Formula & System & Method & Remark & Result \\
\hline
Si located at the Σ5 (001) twist grain boundary of fcc Cu & most favorable segregation site, 1 solute per 0.64 nm² & r2SCAN & - & shortest Si-Cu distance from the solute 2.32 Å; Bader charge of the Si solute 0.16 e; Voronoi volume of the Si solute 11.7 Å³ \\
gadolinium-doped Hf0.5Zr0.5O2, antipolar orthorhombic phase (Pbca), 6.25% of cation sites doped, 1.56% of oxygen sites vacant as compensation & in-plane cell vectors of the polar phase's (111) plane scaled by -1% biaxial strain, own orientation of lowest energy, one special quasi-random Hf15Zr15Gd2O63 cell & r2SCAN & not checked against measurements & shortest edge of the pseudocubic cell 5.030 Å; middle edge of the pseudocubic cell 5.094 Å; longest edge of the pseudocubic cell 5.251 Å \\
monoclinic HfO2 & osmium incorporated on the hafnium sublattice (Os(Hf)), total spin moment of 3 μB in the +1 charge state and 2 μB in the 0 charge state & DD-r2SCAN & such values missed their lab check & vertical emission energy if radiative (electron capture at charge +1) 2.61 eV; vertical photoionization energy (electron release from charge 0) 4.36 eV \\
V_N near the interfaces of Si3N4 on polar-terminated GaN & 1.4 Å into the GaN from interface 1 (Ga-face (0001) GaN against Si3N4), site bonded to 4 Ga & HSE06 & one site in one model & net spin moment (charge state -1) 0.00 μB; shortest distance across the vacancy, Ga-Ga (charge state -1) 2.61 Å \\